DFT results

crystal  space group  case  functional  ω_p,intra [eV]
LiSc2O3  #71  -  r²SCAN, from the optical spectrum  4.32
Lu2Pd2In  #127  -  r²SCAN, from the optical spectrum  3.79
KTlC4  #71  -  r²SCAN+rVV10, from the optical spectrum  4.79
ScZr3Ni2  #26  -  r²SCAN, from the optical spectrum  2.52
WI2F6  Cmmm  -  r²SCAN, from the optical spectrum  4.15
Li2Mg2In  R3m  -  r²SCAN, from the optical spectrum  5.61
Y2InTe6  I4/mmm  -  r²SCAN, from the optical spectrum  5.76
BaAu2As2  #139  -  r²SCAN, from the optical spectrum  3.16
CaAu  Cmcm  -  r²SCAN, from the optical spectrum  4.87
Ti2Ag2Al  #139  -  r²SCAN, from the optical spectrum  4.16
ThTe5  #63  -  r²SCAN+rVV10, from the optical spectrum  5.84
ScTiN2  #129  -  r²SCAN, from the optical spectrum  4.44
Ti2GeC MAX phase  #194  -  r²SCAN, from the optical spectrum  4.68
Na2Pt2B  #127  wavelength: 633, thickness: 10  PBEsol, from the optical spectrum  3.89
half-Heusler LiAuSb  -  wavelength: 633, thickness: 10  PBEsol, from the optical spectrum  6.28
Sr2In5Al  P4/mmm  wavelength: 532, thickness: 10  PBEsol, from the optical spectrum  6.19
Cu3S2  #113  wavelength: 633, thickness: 200  r²SCAN, from the optical spectrum  1.90
NaSrBiI2  I4/mmm  -  r²SCAN, from the optical spectrum  2.79
Hf3ZrPb2C2  #156  -  r²SCAN, from the optical spectrum  5.12
LuHfSbTe  #160  wavelength: 800, thickness: 10  PBEsol, from the optical spectrum  4.36
MgCuAl  Pnma  wavelength: 633, thickness: 10  r²SCAN, from the optical spectrum  6.05
TiNbS4  #10  -  r²SCAN, from the optical spectrum  3.29
CaSnSb2  P4/mmm  wavelength: 633, thickness: 10  PBEsol, from the optical spectrum  5.06
Ca2GaSiC6  #160  -  r²SCAN, from the optical spectrum  3.84